Simulation summary

HInO2 in R3m was studied in DSH, where its calculated band gap equals 5.26 eV. In the lab, HInO2 (phase not stated) shows a band gap of 3.7 eV. Within r²SCAN, Ca3YPt4Cd2 in C2 is found to have a density of 9.118 g/cm³, a mean distance to the nearest neighbour of 2.812 Å, a lattice constant a of 7.396 Å, a lattice constant b of 8.414 Å, a lattice constant c of 7.395 Å and a β of the conventional cell of 106.0 °. La2LiZnSi2 in P-6m2 was studied in HSE06 (remark: doubtful: it includes the strain energy of another functional's geometry), where its formation energy equals -0.64 eV per atom. Within mBEEF, Zr3MoIr2 in Cmmm (with the lattice vectors of Ti3MoIr2) is found to have a density of states within about 0.2 eV of the Fermi level of 0.402 states/eV per atom. Al2B in P-3m1 was studied in GGA-PBEsol, where its lowest optical phonon at the zone centre (negative if imaginary) equals 106.0 cm⁻¹. YRu2RhB2 in Cmmm was studied in PET-OMat-S (machine-learned potential), where its shear modulus (Hill average) equals 107.6 GPa, its Young's modulus (Hill average) equals 275.8 GPa, its Poisson's ratio (Hill average) equals 0.282, its longitudinal speed of sound in a polycrystal equals 6.385 km/s, its transverse speed of sound in a polycrystal equals 3.520 km/s and its elastic Debye temperature equals 493.6 K. Within GGA-PBEsol, BaCd2C3N6 in C2/m is found to have a bulk modulus of 78 GPa. Ga7NAs6 in R3m (with the lattice vectors of Ga7NP6) was studied in HSE06, where its density of states within about 0.4 eV of the Fermi level equals 0.026 states/eV per atom.